Computed values

| Crystal | Symmetry | Case | Theory | Remark | Result |
|---|---|---|---|---|---|
| Pb4Te2SSe | Cm | - | r2SCAN meta-GGA | doubtful: it relaxed to a cell whose proportions differ from the given one's by over 8% | E_form -0.48 eV atom⁻¹ |
| BeCdHgSe3 | P3m1 | on the lattice of BeCdHgS3 | M06-2X | - | computed direct gap Eg,dir 4.146 eV |
| C16H8F6O6S2 | P-1 | at 0.5 GPa | rVV10 | doubtful | electron effective mass 2.61 m0 |
| ordered LuSe0.8S0.2 | I4/mmm | - | DFT-LDA | doubtful: it includes the strain energy of another functional's geometry | E_form -1.73 eV atom⁻¹ |
| Y-Ta-Ga compound YTaGa | P4/nmm | - | PET-MAD-S 1.6 (machine-learned potential) | without LO-TO splitting | maximum zone-center phonon frequency (no LO-TO splitting) 185 cm-1 |
| zinc-blende Si0.5Ge0.5 | - | +2% uniaxial strain along [001] | HSE06 hybrid DFT | - | mass per unit volume 3.880 g/cm³; mean nearest-neighbor separation 2.410 Å; shortest center-to-vertex distance in the Ge coordination polyhedron 2.410 Å; largest Ge–ligand distance in the first coordination shell 2.410 Å; avg. transverse strain εT -0.482 % |
| Fe7Mn3PdNi3 | P4mm | - | rev-vdW-DF2 | doubtful | net spin moment 0.83 μB per atom |
| ordered W0.25Mo0.75Se2 | P-6m2 | -2% biaxial strain in the (0001) plane | HSE06+D3 | - | computed direct gap Eg,dir 2.102 eV; mh* (harmonic average over directions) 0.640 m0; E(ε) − E(0) 13.09 meV per atom; average in-plane normal stress (+ tensile, − compressive) -5.240 GPa |
| Ba2SrCaP2O | Cmme | - | r2SCAN meta-GGA | - | mh* (harmonic average over directions) 0.345 m0; ΔE relative to the Immm configuration -7.889 meV per atom |
| MgCu2SiSSe3 | Cm | -0.8% biaxial strain in the (001) plane | PET-MAD-S 1.6 (machine-learned potential) | - | volume 20.9 Å³ per atom |
| SiO2 | Cc | +3% shear strain between [010] and [001] | DFT (PBEsol) | doubtful | mh* (harmonic average over directions) 2.342 m0 |
| HgCdSTe | R3m | -1% biaxial strain in the (0001) plane | PET-OMat-S (machine-learned potential) | - | lowest zone-center optical phonon frequency (negative if imaginary) 15.25 cm-1 |
| IrPd | I41/amd | - | HSE06 hybrid DFT | - | computed bandgap 0.00 eV |
| Au3NbTe4 (gold niobium telluride) | Imm2 | - | DFT (PBEsol) | - | electronic density of states near the Fermi level (within about 0.4 eV) 0.368 states/eV per atom; ΔE relative to the P-43m configuration 141.2 meV per atom |
| Au-Zn-Ga compound AuZn2Ga | P4/mmm | - | PET-OMAD-S (machine-learned potential) | without LO-TO splitting | maximum zone-center phonon frequency (no LO-TO splitting) 213 cm-1 |
| PdS2Br6 | P-1 | at 4 GPa | r2SCAN+rVV10 | - | a-axis lattice constant 3.819 Å; b-axis lattice constant 7.271 Å; c 8.356 Å; mass per unit volume 4.951 g/cm³; mean nearest-neighbor separation 2.266 Å; shortest center-to-vertex distance in the S coordination polyhedron 2.184 Å |